Relaxed structures from a DFT study of N on O's site near the interface of amorphous Al2O3 on amorphous In3GaZn2O8

They can include metastable forms and reference structures, such as a clean host or a free molecule. Learned potentials proposed many of the starting structures, and made any amorphous part.

A periodic cell (Al52Ga10In30NO157Zn20, charge -1), relaxed in HSE06:
270
Lattice="11 0 0 0 11 0 0 0 26.1985" pbc="T T T"
O 7.535 9.467 0.241
O 0.326 10.066 0.203
In 8.255 3.526 0.372
O 5.539 7.195 0.616
In 2.585 3.753 0.656
Zn 6.905 0.225 0.779
Zn 3.584 0.345 0.757
O 9.254 5.163 1.029
Ga 5.749 5.31 1.032
O 5.988 3.2 1.124
In 3.467 7.476 1.085
O 1.309 7.716 1.126
In 9.382 9.087 1.069
O 3.876 5.227 1.413
In 0.111 6.007 1.406
Zn 0.061 2.402 1.613
O 9.184 2.266 1.704
O 3.271 9.68 1.746
O 3.306 2.028 1.931
Zn 1.33 9.71 1.954
O 1.06 3.967 2.271
O 5.876 0.137 2.429
O 9.489 7.486 2.397
O 0.876 0.786 2.589
O 8.888 10.48 2.594
O 6.553 5.669 2.735
Zn 8.498 5.708 2.737
In 5.377 2.136 2.769
O 3.909 7.273 3.144
Zn 4.13 5.169 3.416
Ga 10.348 0.064 3.535
Ga 2.364 1.521 3.498
Zn 8.891 2.701 3.542
O 0.589 6.491 3.607
In 4.263 9.431 3.585
O 0.29 9.429 3.672
O 7.172 1.959 3.956
O 9.466 4.481 4.042
Ga 10.232 7.73 4.109
O 4.756 3.511 4.182
O 6.149 8.934 4.186
In 7.281 10.701 4.16
O 3.538 0.322 4.312
In 0.668 4.424 4.321
Zn 2.325 7.09 4.307
O 10.042 1.47 4.622
In 6.457 6.896 4.551
O 2.684 5.25 4.832
O 1.786 2.559 4.911
O 8.559 7.147 4.979
O 2.938 8.678 5.261
Zn 1.188 9.473 5.47
In 6.335 2.883 5.629
O 8.855 10.171 5.596
O 6.906 4.99 5.657
O 10.837 8.085 5.913
O 6.406 0.48 6.02
Zn 4.393 0.465 6.056
In 8.994 4.948 6.098
In 3.146 3.868 6.227
O 5.194 6.918 6.218
O 0.135 4.885 6.292
In 9.195 1.049 6.512
Zn 1.19 1.589 6.595
O 4.54 2.357 6.596
O 8.127 2.948 6.768
In 8.871 8.377 6.797
O 1.095 10.648 6.956
Zn 0.374 6.584 7.121
In 3.918 8.202 7.122
Zn 5.931 5.492 7.297
O 10.607 2.144 7.476
O 4.406 10.219 7.588
O 9.353 6.421 7.671
O 2.165 2.825 7.792
O 1.767 7.773 7.925
O 4.222 4.698 8.011
O 7.25 8.722 8.007
In 6.519 10.746 8.041
Ga 0.909 9.476 8.345
O 8.431 0.557 8.421
In 4.063 2.501 8.688
O 6.03 1.73 8.94
In 7.843 2.809 8.881
O 6.877 4.888 8.909
O 10.2 9.204 9.045
In 0.377 3.05 9.146
O 4.499 7.902 9.159
Zn 8.694 5.655 9.351
O 9.458 3.878 9.759
In 4.04 9.977 9.819
O 3.427 0.939 9.875
Zn 2.223 7.521 9.885
In 6.662 8.067 9.906
O 1.904 9.615 9.899
In 4.754 5.303 9.964
In 9.379 0.107 10.219
O 6.151 10.085 10.209
O 0.026 1.281 10.273
O 1.749 3.934 10.406
O 8.555 7.201 10.636
Zn 1.708 0.5 10.651
O 4.572 3.326 10.66
O 0.503 6.96 10.741
Ga 10.163 8.162 10.659
Zn 5.958 1.746 10.93
O 8.021 1.69 10.882
O 3.208 6.365 11.054
O 6.028 6.439 11.148
Ga 2.956 3.048 11.57
O 9.942 9.679 11.754
O 3.865 9.405 11.944
In 9.144 2.966 12.026
In 1.332 5.438 11.959
O 2.178 1.54 12.241
In 4.59 7.394 12.337
Zn 7.804 6.372 12.391
O 10.784 4.014 12.527
Zn 5.716 10.22 12.46
O 5.409 1.063 12.595
O 7.802 4.439 12.714
O 6.435 8.476 12.702
O 2.896 4.321 12.856
O 10.033 1.384 13.325
Ga 10.636 9.838 13.528
Ga 0.909 1.516 13.55
In 2.581 9.381 13.605
O 0.668 8.286 13.708
O 3.526 7.531 14.02
O 0.862 5.671 14.096
O 8.406 6.977 14.138
Ga 5.874 1.663 14.246
O 5.456 3.519 14.197
Al 7.163 4.007 14.296
Al 10.97 4.207 14.261
N 1.149 10.807 14.259
O 7.645 2.286 14.451
Zn 3.744 4.292 14.492
In 7.223 8.616 14.629
O 6.337 10.549 14.71
O 0.999 2.878 14.765
O 9.349 9.924 14.869
Al 0.673 7.107 15.015
In 9.148 1.121 15.293
O 9.548 4.388 15.27
O 7.09 5.275 15.537
Al 8.817 6.017 15.705
O 3.043 9.389 15.725
O 4 5.737 15.911
Al 3.64 7.63 15.862
O 5.231 1.503 16.04
O 10.192 7.255 15.97
O 5.628 7.638 15.954
Al 1.711 10.502 16.079
O 1.923 6.911 16.221
O 3.001 3.497 16.324
Al 6.168 0.038 16.394
Al 9.724 8.924 16.358
Al 5.669 5.818 16.483
Al 1.23 2.624 16.564
O 10.393 2.099 16.71
Al 2.355 5.209 16.696
O 8.028 8.559 16.688
O 7.842 0.416 16.845
O 2.012 1.061 16.799
O 0.265 9.724 16.898
Al 4.523 2.832 17.012
O 0.678 4.356 17.006
Al 9.76 3.753 17.172
O 5.607 4.176 17.401
O 5.48 9.816 17.431
O 8.846 5.296 17.503
Al 6.496 8.248 17.507
O 8.029 2.953 17.735
O 3.834 7.75 17.869
Al 7.264 4.519 18.043
O 6.554 6.425 17.996
Al 7.889 1.331 18.344
Al 4.054 9.401 18.349
O 2.583 10.263 18.297
O 2.521 5.321 18.45
O 4.127 1.977 18.478
Al 0.83 9.649 18.627
Al 2.492 1.09 18.688
O 1.409 2.58 18.687
Al 2.662 6.98 18.937
Al 1.046 4.402 19.016
O 10.201 3.57 19.077
O 1.293 8.034 19.15
O 6.437 0.675 19.155
O 10.128 9.147 19.238
O 6.773 8.554 19.271
O 9.285 0.965 19.368
Al 10.841 1.918 19.44
O 0.032 5.808 19.448
O 0.738 0.253 19.495
Al 7.184 6.824 19.695
O 7.469 4.782 19.842
Al 9.406 5.085 19.863
Al 10.624 7.489 19.882
Al 5.014 1.578 19.98
O 8.896 6.855 20.022
O 4.502 9.402 20.146
Al 9.452 10.416 20.223
Al 6.345 10.04 20.261
O 3.261 0.926 20.456
O 3.401 6.822 20.534
O 1.813 4.329 20.864
O 5.905 6.431 20.89
O 5.864 2.877 20.967
O 7.941 10.258 21.036
O 0.423 1.95 21.198
Al 6.121 4.675 21.289
Al 4.8 7.813 21.278
Al 0.941 0.239 21.375
O 5.528 0.411 21.374
O 2.03 9.847 21.534
Al 3.745 10.508 21.473
O 9.794 4.668 21.572
Al 2.905 5.522 21.606
O 0.099 7.486 21.604
O 10.39 10.468 21.695
O 6.128 8.839 21.977
Al 1.335 3.127 22.051
O 4.318 4.615 22.213
Al 6.471 1.726 22.285
Al 1.654 8.179 22.36
Al 0.053 5.789 22.453
O 3.583 8.293 22.572
Al 7.529 9.62 22.621
O 8.132 2.324 22.677
O 7.147 4.874 22.82
O 1.829 6.324 22.756
Al 8.802 4.14 22.945
O 2.711 2.454 23.015
O 0.577 4.063 23.297
O 3.936 10.939 23.282
O 0.969 0.449 23.414
O 8.952 8.945 23.434
Al 10.435 10.044 23.383
O 6.996 0.115 23.547
Al 4.104 3.428 23.505
O 5.544 2.403 23.681
O 9.761 5.921 23.708
O 0.708 8.835 23.844
Al 2.602 0.883 23.855
O 4.967 6.464 24.115
Al 8.508 1.523 24.233
Al 6.516 5.785 24.218
Al 4.095 7.928 24.198
Al 5.375 10.822 24.315
Al 9.209 7.419 24.368
O 9.794 0.338 24.545
O 9.315 3.385 24.583
O 7.514 7.149 24.807
O 5.331 9.125 24.81
Al 0.058 3.827 24.94
Al 0.494 0.599 25.337
O 3.987 3.399 25.297
O 2.773 8.058 25.34
O 2.316 0.618 25.535
O 7.433 1.803 25.631
Al 5.659 2.584 25.578
O 6.588 4.655 25.584
Al 0.97 8.42 25.603
O 5.163 0.764 25.815
O 0.412 2.312 25.847
O 10.214 7.786 25.767
Al 6.499 8.225 25.795
O 1.008 4.913 25.964

A periodic cell (Al52Ga10In30O158Zn20), relaxed in r2SCAN:
270
Lattice="11 0 0 0 11 0 0 0 26.1985" pbc="T T T"
O 0.353 10.079 0.19
O 7.616 9.532 0.276
In 8.198 3.579 0.374
O 5.435 7.161 0.37
In 2.543 3.716 0.657
Zn 3.655 0.341 0.787
O 9.241 5.2 0.928
Ga 5.686 5.302 0.983
Zn 7.44 0.399 1.087
O 6.007 3.265 1.116
In 3.432 7.462 1.113
O 1.311 7.747 1.125
In 9.468 9.097 1.088
O 3.826 5.229 1.397
In 0.117 6.009 1.408
Zn 10.968 2.351 1.648
O 9.064 2.192 1.661
O 3.276 9.675 1.719
O 3.284 2.039 1.912
Zn 1.344 9.799 1.963
O 0.982 3.926 2.232
O 5.939 0.17 2.356
O 9.479 7.464 2.355
O 8.858 10.576 2.523
O 0.829 0.783 2.614
O 6.531 5.734 2.623
In 5.345 2.133 2.744
Zn 8.46 5.735 2.653
O 3.96 7.256 3.141
Zn 4.134 5.191 3.412
Ga 2.337 1.535 3.484
Zn 8.856 2.735 3.526
Ga 10.268 0.063 3.643
O 0.599 6.483 3.555
O 0.21 9.423 3.582
In 4.271 9.447 3.567
O 7.156 1.977 3.946
O 9.43 4.524 3.939
Ga 10.224 7.698 4.074
O 6.171 8.944 4.128
O 4.717 3.52 4.158
In 7.22 10.737 4.166
O 3.577 0.373 4.252
In 0.638 4.411 4.283
Zn 2.329 7.098 4.292
In 6.432 6.912 4.504
O 10.048 1.576 4.631
O 2.644 5.26 4.784
O 1.771 2.57 4.911
O 8.556 7.157 4.942
O 2.949 8.716 5.177
Zn 1.188 9.493 5.318
O 8.931 10.246 5.459
In 6.263 2.891 5.604
O 6.854 5.002 5.592
O 10.893 8.079 5.83
O 6.312 0.485 6.009
In 8.951 5.024 6
Zn 4.258 0.464 6.069
O 5.121 6.928 6.149
In 3.087 3.889 6.206
O 0.095 4.83 6.264
In 9.133 1.081 6.515
Zn 1.155 1.596 6.538
O 4.459 2.342 6.603
O 8.11 2.978 6.718
In 8.938 8.464 6.769
O 1.296 10.663 6.798
Zn 0.39 6.557 7.054
In 3.855 8.216 7.089
Zn 5.849 5.513 7.211
O 10.63 1.846 7.634
O 9.358 6.478 7.561
O 4.242 10.275 7.693
O 2.085 2.838 7.837
O 1.791 7.752 7.835
O 7.154 8.782 7.809
O 4.166 4.67 7.973
In 6.4 10.78 8.022
Ga 0.955 9.482 8.143
O 8.282 0.655 8.465
O 10.198 9.132 8.618
In 3.974 2.555 8.701
In 7.665 2.886 8.778
O 6.82 4.94 8.845
O 5.836 1.691 9.034
O 4.383 7.612 9.099
In 0.378 2.924 9.202
Zn 8.623 5.771 9.171
O 9.495 4.032 9.569
In 6.527 8.034 9.641
Zn 2.311 7.507 9.799
O 1.843 9.646 9.786
In 4.703 5.431 9.873
In 3.84 10.273 9.884
O 5.923 10.017 10.086
Ga 10.186 8.168 10.24
O 3.042 1.215 10.334
In 9.108 0.309 10.354
O 0.487 6.888 10.447
O 8.521 7.335 10.42
O 10.823 1.399 10.607
O 1.739 3.78 10.605
O 4.598 3.478 10.723
O 7.858 2.149 10.842
Zn 1.091 0.026 11.063
Zn 5.923 1.984 11.055
O 6.021 6.529 11.101
O 3.106 6.254 11.198
Ga 3.036 2.74 11.424
O 10.511 9.584 11.415
In 8.978 3.655 11.59
In 1.188 5.442 11.771
O 7.907 10.385 11.783
O 3.865 9.382 11.865
Zn 5.899 10.216 12.158
Zn 7.747 6.848 12.282
In 4.56 7.385 12.335
O 10.711 4.021 12.496
O 5.441 1.056 12.641
O 7.935 4.928 12.836
O 6.295 8.404 12.929
O 1.622 0.194 12.985
O 8.607 10.524 13.069
Ga 10.068 9.228 13.218
O 2.983 2.886 13.266
In 2.582 9.392 13.506
O 8.929 7.775 13.584
O 0.705 8.517 13.9
Ga 1.858 1.631 14.038
O 0.943 5.643 13.979
O 3.411 7.465 13.995
Ga 6.132 1.665 14.231
O 5.77 3.579 14.21
Al 10.894 4.248 14.203
Al 7.462 4.167 14.347
O 7.963 2.385 14.407
Zn 3.967 4.063 14.496
In 7.437 8.984 14.512
O 0.674 2.812 14.781
Al 0.806 7.095 14.94
O 6.497 10.805 14.851
O 9.796 10.118 15.072
In 9.195 1.075 15.446
O 9.581 4.48 15.364
O 7.296 5.535 15.535
O 3.096 9.389 15.595
O 4.083 5.635 15.84
Al 3.704 7.6 15.796
O 1.944 0.998 15.851
O 10.305 7.23 15.951
O 5.605 7.632 16.001
O 5.347 1.643 16.126
Al 8.965 6.044 16.084
O 1.998 6.862 16.193
O 3.02 3.415 16.35
Al 9.913 8.936 16.378
Al 1.997 10.38 16.45
Al 6.237 0.182 16.541
Al 5.76 5.855 16.459
Al 1.232 2.575 16.572
O 8.157 8.463 16.569
Al 2.44 5.187 16.702
O 10.452 2.031 16.876
O 7.944 0.383 16.994
Al 4.574 2.862 17.134
O 0.743 4.333 17.058
O 0.468 9.658 17.054
Al 9.84 3.699 17.285
O 5.695 4.215 17.397
Al 6.576 8.281 17.434
O 5.542 9.834 17.368
O 8.968 5.266 17.703
O 8.112 2.957 17.768
O 3.804 7.849 17.874
O 6.673 6.425 18.011
Al 7.306 4.51 18.145
O 2.737 10.542 18.097
Al 4.155 9.479 18.356
Al 7.959 1.349 18.454
O 1.499 2.401 18.514
O 2.607 5.355 18.467
O 4.157 2.028 18.626
Al 0.84 9.62 18.804
Al 1.112 4.441 19.029
O 6.464 0.711 19.149
Al 2.613 1.126 19.086
O 10.357 3.546 19.13
Al 2.816 7.006 19.055
O 6.838 8.61 19.205
O 1.426 8.061 19.296
O 10.173 9.139 19.324
O 9.368 0.942 19.441
Al 10.921 1.863 19.438
O 0.089 5.837 19.454
O 0.888 0.224 19.579
Al 7.227 6.928 19.704
O 7.584 4.665 19.897
Al 9.459 5.081 19.892
O 8.931 6.857 20.046
Al 10.661 7.476 19.97
Al 5.109 1.545 20.101
O 4.516 9.611 20.064
Al 6.326 9.989 20.315
Al 9.453 10.396 20.314
O 3.339 0.932 20.68
O 3.562 6.781 20.65
O 1.877 4.267 20.822
O 6.049 6.357 20.893
O 5.949 2.855 21.013
O 7.944 10.216 21.066
O 0.495 1.956 21.177
Al 6.268 4.614 21.29
O 5.647 0.393 21.434
Al 0.958 0.254 21.544
O 1.996 9.823 21.522
O 9.866 4.68 21.589
Al 2.944 5.456 21.617
Al 3.767 10.336 21.601
O 0.093 7.488 21.68
Al 4.965 7.467 21.786
O 10.39 10.493 21.771
O 6.16 8.803 21.944
Al 1.364 3.126 22.087
O 4.37 4.595 22.236
Al 6.559 1.694 22.347
Al 1.669 8.2 22.395
Al 0.083 5.797 22.523
O 3.608 8.477 22.592
O 8.212 2.326 22.686
O 1.884 6.329 22.735
Al 7.524 9.622 22.674
O 7.218 4.88 22.828
O 2.744 2.473 23.029
Al 8.863 4.149 22.973
O 0.613 4.083 23.319
O 3.995 10.956 23.341
O 1.045 0.503 23.412
Al 4.151 3.406 23.515
O 8.948 8.919 23.462
Al 10.404 10.011 23.452
O 7.056 0.131 23.583
O 5.125 6.754 23.557
O 5.591 2.392 23.692
O 9.759 5.902 23.739
Al 2.676 0.921 23.914
O 0.739 8.866 23.859
Al 6.525 5.855 24.155
Al 4.147 8.089 24.241
Al 8.574 1.564 24.277
Al 9.205 7.396 24.418
Al 5.44 10.923 24.405
O 9.846 0.352 24.567
O 9.35 3.385 24.597
O 7.506 7.177 24.841
O 5.413 9.204 24.835
Al 0.073 3.855 24.978
O 3.986 3.442 25.284
O 2.796 8.037 25.314
Al 0.537 0.622 25.371
O 6.458 4.692 25.475
O 2.335 0.632 25.575
O 7.456 1.825 25.639
Al 5.654 2.603 25.598
Al 0.999 8.426 25.619
O 5.109 0.874 25.824
O 10.256 7.782 25.755
O 0.435 2.339 25.878
O 1.03 4.972 25.941
Al 6.557 8.312 25.867
